Computed values

triclinic Ag₂As₂GeSn in P1 | GGA-PBEsol | density of states within about 0.2 eV of the Fermi energy 0.237 states/eV per atom
tetragonal Li₂MgSiTe₄ in I4̄2m | r²SCAN | formation energy per atom -0.74 eV/atom
Li5BrI4 in I4/mmm | PBEsol+D3(BJ) (remark: doubtful) | hole effective mass (harmonic mean over directions) 0.813 m₀
trigonal GeSi₂ in P3̄m1, +3% isotropic strain within the (0001) plane | Tersoff (force field) | average volume per atom 21.8 Å3/atom